PBEsol run on MoReS4, two-dimensional crystal, under +1.6% of biaxial strain in its plane finished: density of states within about 0.4 eV of the Fermi energy = 0.450 states/eV per atom
PBEsol run on lacunar spinel GaNb4Se8 (remark: doubtful) finished: density of states within about 0.4 eV of the Fermi energy = 0.468 states/eV per atom
LAK run on monoclinic Mg5Al3 (space group C2, No. 5), Cd dopant on a Mg site (site 3 of 3), 20% Cd finished: density of states within about 0.4 eV of the Fermi energy = 0.372 states/eV per atom
PBEsol run on orthorhombic PdNiGeSi (space group Pmn21, No. 31) finished: density of states within about 0.4 eV of the Fermi energy = 0.317 states/eV per atom
PBE run on orthorhombic CoNiSi4 (space group Pmmn, No. 59) finished: density of states within about 0.4 eV of the Fermi energy = 0.202 states/eV per atom
vdW-DF-cx run on cubic ordered Zr0.25Ti0.75N (space group Pm-3m, No. 221), Mo dopant on a Zr site, 1 in 4 finished: density of states within about 0.4 eV of the Fermi energy = 0.439 states/eV per atom
PBEsol run on trigonal Zr4Al2CN (space group P-3m1, No. 164), neutral N monovacancy, 32-atom cell finished: density of states within about 0.4 eV of the Fermi energy = 0.504 states/eV per atom
LDA run on tetragonal Th2Zn (space group I4/mcm, No. 140) finished: density of states within about 0.4 eV of the Fermi energy = 1.157 states/eV per atom
LDA run on trigonal Ga4Al2N3As3 (space group P3m1, No. 156) finished: density of states within about 0.4 eV of the Fermi energy = 0.084 states/eV per atom
rSCAN run on PtCuAl4 (space group I422) finished: density of states within about 0.4 eV of the Fermi energy = 0.346 states/eV per atom
PBEsol run on tetragonal SrPd2Ge2 (space group I4/mmm, No. 139), neutral Pd monovacancy, 25-atom cell finished: density of states within about 0.4 eV of the Fermi energy = 0.546 states/eV per atom
RPBE run on face-centered cubic Ag finished: density of states within about 0.4 eV of the Fermi energy = 0.311 states/eV per atom